First-principles data

Compound & Symmetry & Method & Remark & Result \\
\hline
Sc$_{3}$Ta$_{2}$Pb$_{2}$B$_{8}$ & No. 71 & r²SCAN & - & elongation of the equilibrium crystal shape 1.1; equilibrium morphology flatness 7.23; Wulff area fraction of the main facet family 79 %; weighted surface energy of the Wulff shape 0.59 J m-2; 5 nm particle formation energy -0.628 eV atom⁻¹; ECS sphericity 0.51 \\
2H-molybdenum disulfide & No. 194 & r2SCAN+D4 & - & elongation of the equilibrium crystal shape 1; equilibrium morphology flatness 8.8; Wulff area fraction of the main facet family 82 %; weighted surface energy of the Wulff shape 0.43 J m-2 \\
SrPdO$_{3}$ & No. 62 & r2SCAN+rVV10 & - & elongation of the equilibrium crystal shape 1.07; equilibrium morphology flatness 1.22; Wulff area fraction of the main facet family 31 %; weighted surface energy of the Wulff shape 1.48 J m-2; 5 nm particle formation energy -1.564 eV atom⁻¹; ECS sphericity 0.93 \\
Ga$_{7}$AlP$_{8}$ & No. 216 & r2SCAN+rVV10 & - & elongation of the equilibrium crystal shape 1; equilibrium morphology flatness 1; Wulff area fraction of the main facet family 96 %; weighted surface energy of the Wulff shape 1.09 J m-2; 5 nm particle formation energy -0.361 eV atom⁻¹; ECS sphericity 0.91 \\
scandium monotelluride & No. 194 & r2SCAN+rVV10 & - & elongation of the equilibrium crystal shape 1.18; equilibrium morphology flatness 1; Wulff area fraction of the main facet family 54 %; weighted surface energy of the Wulff shape 0.79 J m-2; 5 nm particle formation energy -1.187 eV atom⁻¹; ECS sphericity 0.93 \\
Na$_{5}$Al$_{32}$Ge$_{4}$ & No. 99 & r2SCAN+rVV10 & - & elongation of the equilibrium crystal shape 1; equilibrium morphology flatness 4.33; Wulff area fraction of the main facet family 70 %; weighted surface energy of the Wulff shape 0.45 J m-2; 5 nm particle formation energy 0.042 eV atom⁻¹; ECS sphericity 0.65 \\
gadolinium pyrosilicate & No. 62 & r²SCAN & - & elongation of the equilibrium crystal shape 1.26; equilibrium morphology flatness 1; Wulff area fraction of the main facet family 49 %; weighted surface energy of the Wulff shape 1.13 J m-2; 5 nm particle formation energy -3.318 eV atom⁻¹; ECS sphericity 0.90 \\
In4As3Se & I-42m & r2SCAN+rVV10 & - & elongation of the equilibrium crystal shape 1.08; equilibrium morphology flatness 1; Wulff area fraction of the main facet family 33 %; weighted surface energy of the Wulff shape 0.46 J m-2; 5 nm particle formation energy -0.222 eV atom⁻¹; ECS sphericity 0.95 \\
Sc$_{5}$Ti$_{3}$N$_{8}$ & No. 166 & r²SCAN & - & elongation of the equilibrium crystal shape 1; equilibrium morphology flatness 1; Wulff area fraction of the main facet family 100 %; weighted surface energy of the Wulff shape 1.42 J m-2; 5 nm particle formation energy -1.952 eV atom⁻¹; ECS sphericity 0.81 \\
CsRbLa2Th2Ti2O12 & P4mm & r²SCAN & - & elongation of the equilibrium crystal shape 1; Wulff area fraction of the main facet family 79 % \\
NaCaMgZrCo$_{3}$Si$_{3}$ & No. 129 & r2SCAN+rVV10 & - & elongation of the equilibrium crystal shape 1; equilibrium morphology flatness 4.33; Wulff area fraction of the main facet family 68 %; weighted surface energy of the Wulff shape 0.79 J m-2; 5 nm particle formation energy -0.356 eV atom⁻¹; ECS sphericity 0.66 \\
Y5Si4 & P21/c & r²SCAN & - & elongation of the equilibrium crystal shape 1.05; equilibrium morphology flatness 1.04; Wulff area fraction of the main facet family 18 %; weighted surface energy of the Wulff shape 1.24 J m-2; 5 nm particle formation energy -0.608 eV atom⁻¹; ECS sphericity 0.96 \\
Cs$_{2}$KCu$_{44}$Ag$_{6}$ & No. 147 & r²SCAN & - & elongation of the equilibrium crystal shape 1; equilibrium morphology flatness 10.38; Wulff area fraction of the main facet family 84 %; weighted surface energy of the Wulff shape 0.23 J m-2 \\
Ru$_{4}$Rh$_{5}$ & No. 139 & r²SCAN & - & elongation of the equilibrium crystal shape 1.03; equilibrium morphology flatness 1; Wulff area fraction of the main facet family 57 %; weighted surface energy of the Wulff shape 2.65 J m-2; 5 nm particle formation energy 0.304 eV atom⁻¹; ECS sphericity 0.94 \\
Cu$_{4}$Sn$_{3}$Sb & No. 194 & r2SCAN+rVV10 & with most of the surface rearranged & elongation of the equilibrium crystal shape 1.14; equilibrium morphology flatness 1; Wulff area fraction of the main facet family 56 %; weighted surface energy of the Wulff shape 0.97 J m-2; 5 nm particle formation energy 0.139 eV atom⁻¹; ECS sphericity 0.96 \\
Zr4Zn2O & C2/m & r²SCAN & - & elongation of the equilibrium crystal shape 1.02; equilibrium morphology flatness 1.11; Wulff area fraction of the main facet family 22 %; weighted surface energy of the Wulff shape 1.68 J m-2; 5 nm particle formation energy -0.788 eV atom⁻¹; ECS sphericity 0.95 \\